DFT results

Within r²SCAN+rVV10, the etch step (*Ge)(*GeF)2GeF + H2O(g) → (*Ge)(*GeF)GeF(OH) + *GeHF (H2O breaking the Ge-Ge chain bond) on Ge(110) with a single fluorine atom chemisorbed on each first-layer germanium atom (A_cell = 1.36 nm²) is found to have a change Δp in the outward component of the cell's electric dipole moment from the starting surface to the final state with products adsorbed of 0.19 e Å.
Within r²SCAN+rVV10, the etch step (*O)SiCl3 + Cl2(g) → *OCl + SiCl4(g) (Cl2 breaking the last Si-O back bond; once the site has reacted with 2 HCl) on low-cristobalite SiO2(101) carrying 4.9 single silanol (≡Si–OH) sites per nm² (A_cell = 1.63 nm²) is found to have a post-reaction outward dipole of the simulation cell minus that of the pre-reaction surface (any gas-phase product excluded) of 0.18 e Å.
Within r²SCAN+rVV10, the etch step (*Si)(*SiH)2SiH + Cl2(g) → (*Si)(*SiH)SiHCl + *SiHCl (Cl2 breaking the Si-Si chain bond) on Si(110) with a single hydrogen atom chemisorbed on each first-layer silicon atom (A_cell = 1.25 nm²) is found to have a post-reaction outward dipole of the simulation cell minus that of the pre-reaction surface (any gas-phase product excluded) of -0.17 e Å.
The reaction O-H* + O-Ge(OH)3* → (O)2Ge(OH)2* + H2O (condensation; following O-H* + GeCl4 → O-GeCl3* + HCl and then O-GeCl3* + H2O → O-GeCl2(OH)* + HCl and then O-GeCl2(OH)* + H2O → O-GeCl(OH)2* + HCl and then O-GeCl(OH)2* + H2O → O-Ge(OH)3* + HCl; the grafted Ge is bonded to one O and two OH of the surface) on hydroxylated α-Al2O3 (0001) with a bridging OH density of 15.3 nm⁻² (A_cell = 1.37 nm²) was studied in r²SCAN+rVV10, where its post-step minus pre-step surface dipole moment per cell (outward positive, any released gas excluded) equals -0.01 e Å.
Within r²SCAN+rVV10, the etch step (*Ge)(*Si)(*SiF)GeF + HF(g) → (*Ge)(*SiF)GeF2 + *SiH (HF breaking the Ge-Si back bond) on (100)-oriented Si0.5Ge0.5 with a 2×1 surface whose dimer atoms each carry one F (reactive Ge (initial bond lengths to F, Si, Si, Ge of 1.75, 2.40, 2.47, 2.44 Å), scission of the 2.40 Å bond, 1.22 nm² supercell) (remark: one random arrangement of the alloy) is found to have a change in surface-normal dipole per cell at the TS vs. the pre-reaction surface (outward positive) of 0.03 e Å, a Hirshfeld charge on the reacting Si atom at the transition state of -0.06 e, a Hirshfeld charge on the reacting Ge atom at the transition state of 0.29 e, a Hirshfeld charge on the reacting F atom at the transition state of -0.10 e, a Hirshfeld charge on the reacting H atom at the transition state of 0.07 e and a change Δp in the outward component of the cell's electric dipole moment from the starting surface to the final state with products adsorbed of -0.07 e Å.